With transition-state theory on optB88-vdW//r2SCAN+rVV10 (no better than guessing on published processes), we obtain for the initial uptake of Mo(C6H6)2 with no inhibitor on bare Mo(110) surface versus an amorphous Si₃N₄ surface with 4.3 NH₂ per nm² and 4.3 NH per nm² (P_prec = 10 Pa) (remark: r2SCAN+rVV10 missed its lab check on sticking probabilities; first steps on ideal surfaces, not a film's selectivity; one patch of a glass that a learned potential made; the limits are for a further step that takes 1 s or no time; the slab has a lower form; this approach missed its lab check on selectivity; uptake on Mo(110) may be too high; uptake on Si3N4 may be too low) a lower limit of log_10[R_uptake(Mo(110))/R_uptake(Si₃N₄)] at 150 °C of 15.0, a lower limit of log_10[R_uptake(Mo(110))/R_uptake(Si₃N₄)] at 250 °C of 13.1, a lower limit of log_10[R_uptake(Mo(110))/R_uptake(Si₃N₄)] at 350 °C of 11.8, a maximum log10 ratio of uptake rates, Mo(110) over Si₃N₄, at 150 °C (upper bound) of 17.5, a maximum log10 ratio of uptake rates, Mo(110) over Si₃N₄, at 250 °C (upper bound) of 15.0 and a maximum log10 ratio of uptake rates, Mo(110) over Si₃N₄, at 350 °C (upper bound) of 13.3.